Calculated properties

When SiBr4* → SiBr3* + Br* on the Si-terminated tetragonal MoSi2(112) surface is calculated with r²SCAN+rVV10//rev-vdW-DF2 (remark: the same calculation in rev-vdW-DF2 missed its lab check), the Ea from the adsorbed reactant is 0.61 eV and the transition-state energy relative to the gas-phase reactant is 0.06 eV.
We ran rev-vdW-DF2 on the reaction Ti(CH3CH(CH3)O)4* → Ti(CH3CH(CH3)O)3* + CH3CH(CH3)O* on Si-terminated C54-TiSi2(111) (remark: this method missed its lab check) and found that its Ea from the adsorbed reactant is 1.31 eV and its transition-state energy relative to the gas-phase reactant is -0.52 eV.
When the reaction HfHN* → HfH* + N* on Hf/N-terminated HfN(100) is calculated with r²SCAN+rVV10//rev-vdW-DF2 (remark: the same calculation in rev-vdW-DF2 missed its lab check; the program warned about an electronic state; the saddle has no imaginary mode on a rigid slab), the Ea from the adsorbed reactant is 2.92 eV.
We ran rev-vdW-DF2 on formation of cyclo[CCHCH(O)CHCHCH]* and H* from cyclo[CH(O)CHCHCHCHCH]* on the Rh(211) facet (remark: this method missed its lab check) and found that its Ea from the adsorbed reactant is 0.88 eV.
When the reaction HCOOH* → HCO* + OH* on Ru(0001) precovered with 1.3 (EtCp) per nm² (lateral cell area: 1.59 nm²) is calculated with r²SCAN+rVV10//rev-vdW-DF2 (remark: the same calculation in rev-vdW-DF2 missed its lab check on clean surfaces' barriers), the Ea from the adsorbed reactant is 0.14 eV.
When the reaction cyclo[CCCH2CH2CCCH2CH2]* → cyclo[CCCH2CH2CCCH2CH]* + H* on Ir(211) is calculated with RPBE//rev-vdW-DF2, the Ea from the adsorbed reactant is 0.67 eV.
When the loss of one ligand from Al(N(CH3)2)3* to form Al(N(CH3)2)2* and N(CH3)2* on aluminum/scandium-terminated Al3Sc(111) is calculated with RPBE//rev-vdW-DF2, the Ea from the adsorbed reactant is 0.57 eV and the transition-state energy relative to the gas-phase reactant is 0.25 eV.
When splitting of CH3OH* into co-products CH3* and OH* on the (110) face of molybdenum is calculated with r²SCAN+rVV10//rev-vdW-DF2 (remark: the same calculation in rev-vdW-DF2 missed its lab check; a lower path, on which other bonds change too, may exist), the Ea from the adsorbed reactant is 1.15 eV and the transition-state energy relative to the gas-phase reactant is 0.19 eV.
When the reaction SiH3Cl* → SiH2Cl* + H* on Co/Si-terminated CoSi(100) is calculated with RPBE//rev-vdW-DF2 (remark: it probably has a faster way to split), the Ea from the adsorbed reactant is 0.35 eV and the transition-state energy relative to the gas-phase reactant is -0.39 eV.
When the reaction Co(tmeda)Cl2* → Co(CH3N(CH3)CH2CHN(CH3)CH3)Cl2* + H* on Si-terminated CoSi2(111) (tmeda: tetramethylethylenediamine) is calculated with RPBE//rev-vdW-DF2 (remark: the path may rise further; the barrier may be too low, as DFT didn't follow the whole path; only an estimate, as no saddle converged), the Ea from the adsorbed reactant is 2.11 eV and the transition-state energy relative to the gas-phase reactant is 1.77 eV.
When the reaction Ta(CO)4* → Ta(CO)3* + CO* on Al-terminated Al3Ta(110) is calculated with rev-vdW-DF2 (remark: this method missed its lab check), the Ea from the adsorbed reactant is 0.49 eV.
When the elementary step CH2NH2* → CH2NH* + H* at the Ni/Si-terminated (111) surface of NiSi is calculated with rev-vdW-DF2 (remark: this method missed its lab check), the Ea from the adsorbed reactant is 0.68 eV.
When CH3C(CH2)CH3* → CH3C(CH2)CH2* + H* on the Si-terminated tetragonal WSi2(112) surface is calculated with RPBE//rev-vdW-DF2, the Ea from the adsorbed reactant is 0.49 eV and the transition-state energy relative to the gas-phase reactant is 0.20 eV.
We ran r²SCAN+rVV10//rev-vdW-DF2 on the reaction SiHCl* → SiH* + Cl* on Si-terminated ZrSi2(021) (axes c < a < b) (remark: the same calculation in rev-vdW-DF2 missed its lab check) and found that its Ea from the adsorbed reactant is 0.47 eV.
When the decomposition AlH(CH3)I* → Al(CH3)I* + H* over Al-terminated γ-TiAl(110) is calculated with rev-vdW-DF2 (remark: this method missed its lab check; the saddle has no imaginary mode on a rigid slab; the saddle is mainly another motion than the bond's breaking), the Ea from the adsorbed reactant is 0.01 eV and the transition-state energy relative to the gas-phase reactant is -1.89 eV.
When the reaction AlH(N(CH3)2)* → Al(N(CH3)2)* + H* on Al-terminated RuAl(100) is calculated with optB88-vdW//rev-vdW-DF2 (remark: the same calculation in rev-vdW-DF2 missed its lab check), the Ea from the adsorbed reactant is 0.86 eV.
We ran rev-vdW-DF2 on the dissociation of Mo(NH)F* into MoF* and NH* on Mo/N-terminated β-Mo2N(001) (remark: this method missed its lab check; the barrier may be far too high, as the path may not begin at the reactant's lowest pose) and found that its Ea from the adsorbed reactant is 1.22 eV.
We ran RPBE//rev-vdW-DF2 on Ta(NH3)Br2* → TaBr2* + NH3* on the N-terminated ε-TaN(10-11) surface and found that its Ea from the adsorbed reactant is 0.48 eV.
We ran r²SCAN+rVV10//rev-vdW-DF2 on the ring opening of cyclic C6* to a C6* chain on the Si-terminated TaSi2(10-12) surface (chain-C6: a chain of bare carbon atoms, ring-C6: a ring of bare carbon atoms) (remark: the same calculation in rev-vdW-DF2 missed its lab check; the surface itself rearranges) and found that its Ea from the adsorbed reactant is 0.62 eV.
When the reaction TiH(NH)* → TiH* + NH* on N/Ti-terminated TiN(100) is calculated with optB88-vdW//rev-vdW-DF2 (remark: the same calculation in rev-vdW-DF2 missed its lab check), the Ea from the adsorbed reactant is 2.45 eV.
When the reaction CH2NCH* → CH2N* + CH* on Ru/Si-terminated CsCl-type RuSi(110) is calculated with r²SCAN+rVV10//rev-vdW-DF2 (remark: the same calculation in rev-vdW-DF2 missed its lab check), the Ea from the adsorbed reactant is 0.99 eV.
We ran RPBE//rev-vdW-DF2 on the reaction CH2NH2* → CHNH2* + H* on Si-terminated TiSi(210) (axes b < c < a) and found that its Ea from the adsorbed reactant is 0.91 eV.
When the reaction CHNH2* → NH2* + CH* on Al-terminated θ-CuAl2(001) is calculated with optB88-vdW//rev-vdW-DF2 (remark: the same calculation in rev-vdW-DF2 missed its lab check), the Ea from the adsorbed reactant is 0.96 eV.
When CH2N(ads) → CH2(ads) + N(ads) on Al-terminated Al3Ti(110) is calculated with RPBE//rev-vdW-DF2, the Ea from the adsorbed reactant is 1.19 eV.
When the breakup of surface-bound COOH into an adsorbed CO2 fragment and one hydrogen adatom on the scandium/silicon-terminated (010) face of ScSi (c the shortest axis, b the longest) is calculated with optB88-vdW//rev-vdW-DF2 (remark: the same calculation in rev-vdW-DF2 missed its lab check; the program warned about an electronic state), the Ea from the adsorbed reactant is 0.94 eV.
When the reaction Ir(CH3C(O)CHC(CH2)O)(CO)2* → Ir(CO)2* + CH3C(O)CHC(CH2)O* on Si-terminated IrSi(011) (axes b < a < c) is calculated with r²SCAN+rVV10//rev-vdW-DF2 (remark: the same calculation in rev-vdW-DF2 missed its lab check; a bond is so stretched that an adsorbate may be little more than its pieces), the Ea from the adsorbed reactant is 0.60 eV.
When the reaction CHNH* → CH* + NH* on Cu(111) is calculated with RPBE//rev-vdW-DF2, the Ea from the adsorbed reactant is 1.69 eV.
We ran optB88-vdW//rev-vdW-DF2 on splitting of Ni(CH2CHCH2)(CH2CHCH)* into co-products Ni(CH2CHCH2)* and CH2CHCH* on the (111) face of nickel (remark: the same calculation in rev-vdW-DF2 missed its lab check; the saddle has no imaginary mode on a rigid slab) and found that its Ea from the adsorbed reactant is 0.52 eV.
We ran r²SCAN+rVV10//rev-vdW-DF2 on the BO(a) → B(a) + O(a) dissociation step on the W(110) facet (remark: the same calculation in rev-vdW-DF2 missed its lab check) and found that its Ea from the adsorbed reactant is 1.02 eV.
We ran rev-vdW-DF2 on CH2OH(ads) → HCHO(ads) + H(ads) on Si-terminated Mo5Si3(110) (remark: this method missed its lab check) and found that its Ea from the adsorbed reactant is 0.75 eV.
When the elementary step CH3CH2CH3* → CH3CH2CH2* + H* at the Al/Rh-terminated (110) surface of RhAl is calculated with rev-vdW-DF2 (remark: this method missed its lab check), the Ea from the adsorbed reactant is 0.83 eV and the transition-state energy relative to the gas-phase reactant is 0.45 eV.
We ran rev-vdW-DF2 on the N-transfer step from adsorbed CH3C(O)N to the Co(0001) surface, CH3C(O)N* → CH3CO* + N* (remark: this method missed its lab check) and found that its Ea from the adsorbed reactant is 0.77 eV.